DFT results

tetragonal Sr2Zn7In (P-4m2, #115)
functional: r²SCAN
unscreened Drude ħω_p: 5.66 eV
lowest principal unscreened plasma frequency: 4.76 eV
lowest plasmon energy: 10.80 eV
LSPR quality factor −ε′/ε″ (λ = 633 nm): 0.63
solar absorptance of an opaque sample: 29 %
visible light transmittance of a 10 nm film: 28 %

tetragonal NiPd9Pt2 (P4/mmm, #123)
functional: r²SCAN
average Ni Bader charge: 0.38 e
average Pd Bader charge: 0.01 e
average Pt Bader charge: -0.23 e

trigonal PbZn2F6 (P-31m, #162)
functional: r²SCAN
formation energy per atom: -2.57 eV per atom

Ni2PtAu (Pmmm)
functional: r²SCAN
total magnetic moment per atom: 0.49 μ_B/atom

rhombohedral CoCrO3 (R-3, #148)
functional: r2SCAN+U
mean atomic volume: 9.1 Å³/atom

triclinic CuTaPS5 (P-1, #2)
functional: r2SCAN+rVV10
elastic modulus c24: -1.1 GPa
elastic modulus c25: 1.0 GPa
elastic modulus c26: 0.3 GPa
elastic modulus c34: 2.2 GPa
elastic modulus c35: -0.7 GPa
elastic modulus c36: 0.8 GPa

Ni4FeS4 (I-42m)
functional: r²SCAN
ε′(633 nm): -6.3
ε2 at 633 nm: 16

tetragonal ScTiAs (P4/nmm, #129)
functional: r²SCAN
d ln μ/d ln V of the magnetic moment μ: 2.85
bulk modulus B: 115 GPa

trigonal GaGeO3 (P-31m, #162)
functional: r2SCAN with spin–orbit coupling
SOC-induced valence-band spin splitting: 0.00 meV
valence-band spin-splitting constant: 0.00 eV Å
conduction-band spin splitting Δc: 0.00 meV
spin-splitting parameter α of the conduction band: 0.00 eV Å

monoclinic Rh4Sn3Sb (Pm, #6)
functional: r²SCAN
elastic modulus c44: 51.1 GPa
elastic modulus c55: 80.1 GPa
elastic modulus c66: 99.5 GPa
elastic modulus c15: -0.6 GPa
elastic modulus c25: -2.9 GPa
elastic modulus c35: 1.5 GPa

Sr7Al4Si9 (Fmm2)
functional: r²SCAN
dNN(Si–Si): 2.39 Å
Al–Si nearest-neighbor distance: 2.40 Å
Sr–Si nearest-neighbor distance: 3.12 Å

orthorhombic K2LiGaAs2 (Cmce, #64)
functional: r²SCAN
energy offset between the first and second valence bands: 0.07 eV

monoclinic Ba2Cu2PuSe5 (C2/m, #12)
functional: r2SCAN+rVV10
b-axis hole effective mass: 0.57 m_0
mh* (∥ a): 1.5 m_0
hole effective mass mh* normal to the (001) plane: 4.9 m_0

tetragonal TiCuAl2 (P4/mmm, #123)
functional: r²SCAN
average interband ε₂ between 800 and 2500 nm: 22

triclinic Zn2FeV3O11 (P-1, #2)
functional: r2SCAN+U
hole effective mass mh* at 7° to the [01−1] axis: 5.5 m_0
hole effective mass mh* at 30° to the [1−1−1] axis: 27 m_0

hexagonal LaHTe (P-6m2, #187)
functional: r²SCAN
electron eff. mass (ab plane): 0.29 m_0
me*[001]: 0.71 m_0

trigonal La2H2ICl3 (P3m1, #156)
functional: HSE
calculated minimum direct energy gap: 4.53 eV
calculated E_gap with SO coupling: 4.20 eV
calculated Eg^dir (with SOC): 4.20 eV

orthorhombic Cu3Ag3Zn2 (Amm2, #38)
functional: r²SCAN
ρ × λ (worst axis): 11.1 ×10⁻¹⁶ Ω m²

monoclinic NaLi5Cl6 (C2/m, #12)
functional: r²SCAN
principal component of the electric field gradient at the sodium site: 0.082 ×10²¹ V/m²
EFG asymmetry parameter η at the Na site: 0.71
magnitude of the Na quadrupole coupling constant: 0.206 MHz
highest Na NQR frequency: 0.111 MHz

hexagonal TiMn2AlC2 (P6_3/mmc, #194)
functional: r²SCAN
unscreened Drude ħω_p: 2.76 eV
lowest principal unscreened plasma frequency: 0.90 eV
lowest plasmon energy: 13.09 eV
solar absorptance of an opaque sample: 47 %
visible light transmittance of a 10 nm film: 19 %
bandwidth of hyperbolic dispersion: 0.00 eV

monoclinic La2Ni2Cu3 (C2/m, #12)
functional: r²SCAN
mean atomic volume: 17.6 Å³/atom

monoclinic La4Sb2N2S (C2/m, #12)
functional: r2SCAN+rVV10
ħω_p: 0.81 eV
Fermi-surface rms average of vF: 2.53 ×10⁵ m/s
figure of merit ρ0λ: 203 ×10⁻¹⁶ Ω m²
minimum plasma frequency: 0.48 eV
maximum plasma frequency: 0.94 eV
product of bulk resistivity and mean free path (ρ0λ) along the optimal axis: 151 ×10⁻¹⁶ Ω m²

monoclinic C12H10N2S2 (P2_1, #4)
functional: r2SCAN+rVV10 shifted to the HSE06 gap
photon energy hν at the 1 per micron onset of direct absorption: 3.57 eV
calculated absorption threshold measured from the band-gap energy: 0.05 eV
photon energy hν at the 10 per micron onset of direct absorption: 3.75 eV
α_dir(589 nm): 0.00 per μm
ideal solar conversion efficiency of a 0.5 micron thick PV cell without phonon-assisted absorption: 1.0 %

TaFeOsGa (F-43m)
functional: r²SCAN
calculated minimum direct energy gap: 0.49 eV
calculated E_gap with SO coupling: 0.38 eV

Rb3NpSb2Te6 (C2/m)
functional: r2SCAN+rVV10
Bader volume averaged over Rb sites: 30.1 Å3
Bader volume averaged over Np sites: 24.5 Å3
Bader volume averaged over Sb sites: 25.6 Å3
Bader volume averaged over Te sites: 47.5 Å3

SmYbS3 (Cmcm)
functional: HSE
remark: 4f moments left out
maximum absolute site-projected moment within Yb spheres: 0.97 Bohr magnetons

tetragonal Sr2MgPt4Al3 (P-4m2, #115)
functional: r²SCAN
elastic modulus c11: 141 GPa
elastic modulus c12: 56.0 GPa
elastic modulus c13: 87.2 GPa
elastic modulus c33: 132 GPa
elastic modulus c44: 35.6 GPa
elastic modulus c66: 7.7 GPa

cubic VZn7 (Fm-3m, #225)
functional: r²SCAN
mean atomic volume: 14.2 Å³/atom

monoclinic BaMnFeF7 (C2/c, #15)
functional: HSE
calculated Eg: 2.80 eV

monoclinic C3H8CuN2O4 (P2_1/c, #14)
functional: HSE
maximum absolute site-projected moment within Cu spheres: 0.72 Bohr magnetons

trigonal Ca2TeBr2 (P-3m1, #164)
functional: r2SCAN+rVV10
Ca–Br nearest-neighbor distance: 2.92 Å
Ca–Te nearest-neighbor distance: 3.15 Å

trigonal NaAgTc2O8 (P-3m1, #164)
functional: r²SCAN
effective mass of electrons: 5.80 m_0